First-principles data

## hydroxylated wurtzite ZnO(0001) surface with a bridging OH density of 5.6 nm⁻², reaction O-H* + SiH2Cl2 → O-SiH2Cl* + HCl (first ligand exchange), 1.08 nm² cell
r2SCAN+rVV10 results
remark: a more strongly bound state lies off this path; the polar slab has an unscreened field; the saddle covers only part of the step
zero-point correction to the activation barrier (from the adsorbed state): -0.03 eV

## clean germanium (001) surface with a 2×1 reconstruction, reaction AsH3(g) → AsH2* + H* (dissociative adsorption; AsH2 goes to the Si atom and H to the Ge atom) at the two atoms of one dimer (bare Ge and bare Si), 2.56 nm² cell
r2SCAN+rVV10 results
zero-point correction to the activation barrier (from the adsorbed state): -0.09 eV
zero-point correction to the transition-state energy (relative to the separated reactants): -0.02 eV
zero-point correction to the adsorption energy before reaction: 0.07 eV
zero-point correction to the reaction energy (from the separated reactants to the product): 0.05 eV

## bare GaN(10-10), reaction NH2N(CH3)2(g) → NH2* + N(CH3)2* (dissociative adsorption; NH2 goes to the N atom and N(CH3)2 to the Ga atom) at two top atoms that surface each other across a trough (bare Ga and bare N), 1.32 nm² cell
r2SCAN+rVV10 results
zero-point correction to the activation barrier (from the adsorbed state): -0.17 eV
zero-point correction to the transition-state energy (relative to the separated reactants): -0.06 eV
zero-point correction to the adsorption energy before reaction: 0.11 eV
zero-point correction to the reaction energy (from the separated reactants to the product): 0.01 eV

## Nb(110) at a terrace loading of 0.8 Br/nm², etch step *Nb + *Br → NbBr(g) (the Nb is an adatom, and takes Br from the terrace), 1.23 nm² cell
r2SCAN+rVV10 results
remark: the saddle may be that of another motion
zero-point correction to the activation barrier: -0.01 eV

## clean Ge(001)-2×1, reaction GaCl3(g) → GaCl2* + Cl* (dissociative adsorption; the two halves go to opposite ends of two neighbouring dimers) at whichever two nearby dimer atoms give the lowest path (bare Ge and bare Ge), 2.56 nm² cell
r2SCAN+rVV10 results
zero-point correction to the activation barrier (from the adsorbed state): 0.00 eV
zero-point correction to the transition-state energy (relative to the separated reactants): 0.02 eV
zero-point correction to the adsorption energy before reaction: 0.03 eV

## otherwise H-covered 4H-SiC(000-1) with bilayer steps, reaction PH3(g) → PH2* + H* (dissociative adsorption) at two neighbouring atoms of a step's edge (bare Si and bare Si), 2.62 nm² cell
r2SCAN+rVV10 results
zero-point correction to the activation barrier (from the adsorbed state): -0.05 eV

## Si(100)-(2×1) passivated with one F per dimer atom (two per dimer), etch step (*Ge)2SiF2 + HF(g) → (*Ge)SiF3 + *GeH (HF breaking the Si-Ge back bond; once the site has reacted with 1 F2; Ge in place of three of the site's Si neighbours), 1.18 nm² cell
r2SCAN+rVV10 results
zero-point correction to the activation barrier (from the adsorbed state): -0.11 eV
zero-point correction to the transition-state energy (relative to the separated reactants): -0.04 eV
zero-point correction to the adsorption energy before reaction: 0.06 eV
zero-point correction to the reaction energy (from the separated reactants to the product): 0.03 eV

## SiO2(101) (α-cristobalite) with 4.9 F nm⁻², etch step (*O)3SiF + CF3(g) → (*O)2SiF• + *OCF3 (CF3• breaking the Si-O back bond, from the O side), 1.63 nm² cell
r2SCAN+rVV10 results
zero-point correction to the activation barrier (from the adsorbed state): -0.04 eV
zero-point correction to the transition-state energy (relative to the separated reactants): -0.03 eV
zero-point correction to the adsorption energy before reaction: 0.01 eV

## bare monoclinic HfO2(-111), etch step CHF3(g) → CF2 (near the surface, with no covalent bond to it) + F (on 1 Hf) + H (on 1 O) (CHF3 breaking its C-F bond), 1.31 nm² cell
r2SCAN+rVV10 results
zero-point correction to the activation barrier (from the adsorbed state): -0.18 eV
zero-point correction to the transition-state energy (relative to the separated reactants): -0.15 eV
zero-point correction to the adsorption energy before reaction: 0.03 eV
zero-point correction to the reaction energy (from the separated reactants to the product): -0.09 eV

## otherwise clean Si(001)-2×1, with one Ga atom in the nearest like top site that isn't bonded to the site, reaction H* + H* → H2(g) (recombinative desorption) at the two atoms of one dimer (Si-H and Si-H), 2.36 nm² cell
r2SCAN+rVV10 results
zero-point correction to the activation barrier: -0.10 eV
zero-point correction to the reaction energy (to the separated products): -0.16 eV

## β-Si3N4(0001) with surface group densities of 6.0 nm⁻² for NH2 and 6.0 nm⁻² for NH, etch step (*N)2SiF2 + HF(g) + MeOH(g) → (*N)SiF3 + *NH + CH3OH(g) (HF breaking the Si-N back bond, with MeOH as the proton's relay; once the site has reacted with 1 HF; the site also has a dative bond to *NH2), 1.50 nm² cell
r2SCAN+rVV10 results
remark: a lower adsorbed state, with the proton already passed, may exist
zero-point correction to the activation barrier (from the adsorbed state): 0.02 eV
zero-point correction to the co-adsorption energy of both molecules before reaction: 0.12 eV